At the r²SCAN+rVV10 level, the (110) surface plane of intermetallic Zr4FeGa (No. 124) (9.1 Å film) shows a work function of 3.23 eV. According to EV93, Zr_{Nb} (site 2 of 2) in platinum titanium niobium sulfide (PtTiNb2S8) (No. 156) (1 in 8) has a density of states within about 0.4 eV of the Fermi level of 0.352 states/eV per atom. At the HSE06 level, Si_{O} (next to 1 Sn and 2 Ti) in tin titanium oxide (Sn2TiO4) (No. 135) (1 in 16) shows a lattice constant c of 6.023 Å, a mean distance from the doped site to its 3 nearest neighbours of 2.652 Å and a change in volume per atom of 5.342 %. According to r2SCAN, ordered Sr0.5Ca1.5GeS4 (No. 5) has an energy of formation of -1.57 eV/atom. At the TASK level, a (110) film of SrTcO3 (about 10 Å thick (on the ordered crystal's own axes)) shows an ionization energy of 3.54 eV. At the PBEsol+SOC level, the (0001) surface of U2N3 (P-3m1) (5.7 Å film) shows a largest spin moment on one atom of 1.297 μB and a largest orbital moment on one atom, in size of 1.428 μB. At the PBEsol level, Cu_{i}[0] in magnesium cadmium zinc selenide (Mg4CdZnSe6) (No. 10) (48-atom cell, from the pure elements) (remark: doubtful) shows a defect formation energy of 0.63 eV. At the PBEsol level, NbPt3Al2 (P4/mmm) shows a density of states within about 0.2 eV of the Fermi level of 0.491 states/eV per atom. At the HISS level, the (110) surface of NiBiO4 (I41md) (7.1 Å film) shows a net moment of 0.17 μB/atom. According to PET-OMat-S (machine-learned potential), the (110) surface plane of Heusler ScPd2Sn (9.2 Å film) has a surface energy of 1.04 J/m2. According to r2SCAN, V_{O}[0] (site 2 of 3) in cesium iron oxide (Cs4Fe2O5) (No. 15) (44-atom cell) (remark: not the ground state) has a calculated widest gap near the Fermi level of 0.421 eV and a calculated gap between filled and empty levels of 0.421 eV. According to HSE06, the (100) surface plane of intermetallic SrHfPt (No. 129) (9.3 Å film) has a calculated band gap of 0.00 eV.